First-principles data

ZrCrSi4C6 (Pmm2), -2% uniaxial strain along [001]
functional: r²SCAN
longest Cr–neighbour distance in the first coordination sphere: 1.959 angstrom
mean strain normal to the load axis: 0.636 %

orthorhombic Na2NiCrF7 (#74), -0.5% biaxial strain in the (001) plane
functional: r²SCAN
longest Cr–neighbour distance in the first coordination sphere: 1.932 angstrom
lattice strain perpendicular to the (001) planes: 0.400 %

orthorhombic IrCr2SbO8 (#65), -1.5% uniaxial strain along [001]
functional: r²SCAN
remark: doubtful
longest Cr–neighbour distance in the first coordination sphere: 1.964 angstrom
mean strain normal to the load axis: 0.469 %

monoclinic NbMoCr3C2 (#8), -1% uniaxial strain along [001]
functional: r²SCAN
longest Cr–neighbour distance in the first coordination sphere: 2.361 angstrom
mean strain normal to the load axis: 0.354 %

orthorhombic CrMnAs2 (#31)
functional: PBEsol
longest Cr–neighbour distance in the first coordination sphere: 2.874 angstrom

CrCo (Pnma), at 5 GPa
functional: r²SCAN
longest Cr–neighbour distance in the first coordination sphere: 2.506 angstrom
volume change: -1.677 %

monoclinic Sc2Cr2CSi2 (#12), +2% uniaxial strain along [001]
functional: r²SCAN
longest Cr–neighbour distance in the first coordination sphere: 1.879 angstrom
mean strain normal to the load axis: -0.591 %

orthorhombic Ti6CrSb2 (#38), at 6 GPa
functional: PBEsol
longest Cr–neighbour distance in the first coordination sphere: 2.405 angstrom
volume change: -4.304 %

monoclinic C3H6CrN2O6 (#11), -0.75% biaxial strain in the (001) plane
functional: r²SCAN+rVV10
longest Cr–neighbour distance in the first coordination sphere: 1.561 angstrom

Cr3Se4 (P-1), +1.5% biaxial strain in the (001) plane
functional: PBEsol
longest Cr–neighbour distance in the first coordination sphere: 2.612 angstrom
lattice strain perpendicular to the (001) planes: -1.230 %

orthorhombic MoCr2Ge (#40)
functional: r²SCAN
longest Cr–neighbour distance in the first coordination sphere: 2.919 angstrom

CrTe2 (Pnnm), +0.5% biaxial strain in the (001) plane
functional: PBEsol
remark: not the ground state
longest Cr–neighbour distance in the first coordination sphere: 2.642 angstrom
lattice strain perpendicular to the (001) planes: -0.437 %

orthorhombic VCrB2 (#38)
functional: r²SCAN
longest Cr–neighbour distance in the first coordination sphere: 2.294 angstrom

triclinic Cr4Al11 (#2)
functional: r²SCAN
longest Cr–neighbour distance in the first coordination sphere: 3.062 angstrom